{"formula": "the intermediate in the aqueous cleavage of the Ga-O bond of Ga(OH)2(H2O)-OIn(OH)2(H2O) (a cluster model of an oxide of In, Ga, Zn or Sn, such as IGZO or ITO) by oxalic acid", "case": "3 further explicit waters, etchant at 1 mol/L, a path on which the metal first binds the new group; at this point: with the bond whole and a new group other than water on the metal", "xc": "B3LYP-D4/C-PCM", "Ga-O distance (bond to the leaving group) [Å]": 1.991}
{"formula": "second transition state in the aqueous cleavage of the Ga-O bond of Ga(OH)2(H2O)-OIn(OH)2(H2O) (a cluster model of an oxide of In, Ga, Zn or Sn, such as IGZO or ITO) by F⁻", "case": "3 further explicit waters, etchant at 1 mol/L, a path on which the metal first binds the new group; at this point: Ga-O breaks", "xc": "B3LYP-D4/C-PCM", "Ga-O distance (bond to the leaving group) [Å]": 3.035, "magnitude of the imaginary frequency [cm-1]": 56}